First-principles data

Q: What does DFT-r2SCAN give for a Zn atom (bonded to 4 O; to 5 O without the defect; 2.51 Å from the defect) at an O vacancy holding one H (charge +1; as H on metal; the missing O was bonded to 1 In, 2 Ga and 1 Zn; nearest metals Ga at 1.9 Å, Ga at 2.2 Å, In at 2.3 Å, Zn at 2.5 Å and Ga at 3.0 Å) in a-InGaZnO₄ (low density, 4.75 g/cc) (remark: not checked against measurements; a learned potential made the glass; without the cell's charged background, about 0.2 eV higher per unit of positive charge; with the core hole its sign may differ)?
A: The initial-state Zn 1s core-level shift (CLS) from the mean Zn binding energy in the defect-free film is 0.66 eV and the Zn 1s binding energy shift without final-state effects, relative to the same atom in the absence of the defect is 0.37 eV.

Task: estimate the LAK + Landauer transport result for the bcc W(110)/B (3.5 atoms/nm²)/bcc W(110) interface (bottom layer named first, in-plane close-packed directions parallel) (remark: the same calculation in r2SCAN missed its lab check on sharp joins of pure metals; an idealized interface).
Answer: RA product 0.548 fΩ m², average reflection probability R 27.7 % and G/A (Landauer) 0.5057 ×10¹⁵ S/m²

Q: What does r2SCAN+rVV10//rev-vdW-DF2 give for the reaction cyclo[CH(O)CHCHCHCHCH]* + O* → cyclo[CCHCH(O)CHCHCH]* + OH* on Ru(10-15) (remark: the same calculation in rev-vdW-DF2 missed its lab check)?
A: The barrier height from the separately adsorbed reactants is 1.24 eV.

Q: What does DFT-HSE06 give for Ga,Sc-codoped polar orthorhombic (Pca2_1) ZrO₂ with Ga on 6.25% and Sc on 6.25% of the cation sites and compensating vacancies on 3.12% of the O sites (fully relaxed, one Zr₂₈Ga₂Sc₂O₆₂ special quasirandom structure (SQS), single-domain, x_1 along the long axis and x_3 along P, with P referenced to fluorite) (remark: not checked against measurements; the polar phase is strongly distorted; functionals disagree widely)?
A: The d33,f of a substrate-clamped film along the c axis is -2.05 pm/V.

Task: estimate the rev-vdW-DF2 result for Ti(NH)F2 adsorbed on N/Ti-terminated TiN(100).
Answer: d_min(Ti–N), adsorbate Ti to surface N 1.97 angstrom, shortest titanium-titanium bond from adsorbate to surface 2.84 angstrom, d_min(F–Ti), adsorbate F to surface Ti 2.15 angstrom, d_min(N–Ti), adsorbate N to surface Ti 2.07 angstrom, maximum Ti-F bond length within the adsorbate 1.91 angstrom and Ti–N bond length in the adsorbate 1.81 angstrom

Q: What does B3LYP-D4/C-PCM give for the second transition state in the aqueous cleavage of the Si-Si bond of SiF3-Si(SiH3)3 (a cluster model of silicon) by OH⁻ (3 further explicit waters, etchant at 1 mol/L, associative path; at this point: Si-Si breaks)?
A: The Si–Si distance to the leaving group is 3.135 angstrom and the magnitude of the imaginary frequency ν‡ is 77 cm^-1.

Task: estimate the ωB97M-V//ωB97X-D3(BJ) result for gaseous Zn(iPr)2 (name: diisopropylzinc) (remark: the ion is at best metastable).
Answer: Zn 4s component of the MO hosting the attached electron after geometry relaxation of the anion 31 %, C 2p component of the MO hosting the attached electron after geometry relaxation of the anion 15 %, C 2s component of the MO hosting the attached electron after geometry relaxation of the anion 7 %, contribution from outside the free atoms' occupied shells to the extra electron's orbital in the optimised anion 45 % and rms radius of the added electron's orbital at the anion equilibrium geometry 2.8 angstrom

Task: estimate the DFT-r2SCAN result for the point defect Clᵢ in Al-Lu compound Al₂Lu (space group Fd3̄m, cubic) (remark: not checked against measurements).
Answer: defect formation energy relative to the lowest-energy Cl site at the Al-rich limit where a native defect becomes spontaneous 2.24 eV, defect formation energy relative to the lowest-energy Cl site at the Lu-rich limit where a native defect becomes spontaneous 1.60 eV and formation energy relative to the most stable Cl site, at the midpoint of the chemical potential range 1.08 eV

Task: estimate the r2SCAN+rVV10 result for Er:HfO₂ in the antipolar Pbca phase, 18.8 cation% Er, with compensating V_O on 4.69% of O sites (zero stress, one Hf₂₆Er₆O₆₁ special quasirandom structure (SQS)) (remark: not checked against measurements; a more distorted form of the stress-free antipolar phase is lower; 4f levels left out).
Answer: theoretical band gap (counting any defect levels) 4.45 eV

Task: estimate the HSE06 on r2SCAN geometries result for an O atom (bonded to 3 In; 3.57 Å from the defect) at an O vacancy (charge 0; the missing O was bonded to 1 In and 2 Ga; nearest metals Ga at 1.5 Å, Ga at 1.5 Å, In at 2.3 Å, Ga at 2.7 Å and Ga at 3.5 Å) in amorphous 2:3:1 indium-gallium-zinc oxide (remark: such values missed their lab check; a learned potential made the glass).
Answer: nuclear quadrupole coupling constant C_Q of ¹⁷O 3.63 MHz

Task: estimate the PBEsol on rescaled r2SCAN geometries result for a suspended (111)-oriented film, 1.89 nm in thickness, of Al-Sc compound Al₃Sc (space group Pm3̄m, cubic) (8 atomic layers thick, top surface covered by an ordered nitrogen overlayer at 3.5 atoms nm⁻²) (remark: not checked against measurements).
Answer: E_ads per N atom (vs. ½ N₂, negative = exothermic, ZPE excluded) -1.32 eV

Task: estimate the harmonic transition-state theory on r2SCAN+rVV10//rev-vdW-DF2 result for the reaction NH* → H* + N* on Mo(110) precovered with 7.1 NH per nm² (1.12 nm² cell) (remark: the same calculation in rev-vdW-DF2 missed its lab check on clean surfaces' barriers; the layer rearranges into a higher form than its reference, and a lower one may exist; the layer has a lower arrangement that the search missed; the search may have missed a lower arrangement of the layer).
Answer: log10 of the forward rate constant in s⁻¹ at 200 °C 2.1, log10 of the forward rate constant in s⁻¹ at 300 °C 4.1 and log10 of the forward rate constant in s⁻¹ at 400 °C 5.5